Within HSE06 on r2SCAN geometries, the O atom (of those within 4 Å) whose 1s level changes most at an O vacancy holding one H (charge -1; with two electrons trapped on metals) in low-density amorphous InGaZnO4 (5.53 g/cm³) (remark: such values missed their lab check; a learned potential made the glass; some sites may ionize in a larger cell; some sites aren't minima in HSE06; some sites include a lasting rearrangement of the glass; most sites are probably less stable than at charge +1) is found to have a size of the quadrupole coupling C_Q of ¹⁷O (mean over the 3 sites where it's bonded to 1 In, 1 Ga and 2 Zn) of 2.67 MHz.
Within HSE06 on r2SCAN geometries, the O atom (of those within 4 Å) whose 1s level changes most at an O vacancy holding two H (charge 0) in a-In–Ga–Zn–O with cation ratio In:Ga:Zn = 5:1:6 (remark: such values missed their lab check; a learned potential made the glass; some sites include a lasting rearrangement of the glass) is found to have a ¹⁷O C_Q magnitude (mean of 4 sites) of 2.38 MHz, an unsigned ¹⁷O QCC (C_Q), min. over 4 sites of 1.51 MHz, a largest absolute ¹⁷O NQCC (C_Q) of 4 oxygen sites of 3.27 MHz and a ¹⁷O C_Q magnitude std. dev. (1σ, 4 sites) of 0.72 MHz.